Simulation summary

At the SevenNet-l3i5 (machine-learned potential) level, CaZn3O4 [R3m] (-3.6% uniaxial strain along [11-20]) shows a strain-induced change in total energy of 5.239 meV/atom and a stress along the uniaxial loading direction (positive for tension) of -3.527 GPa.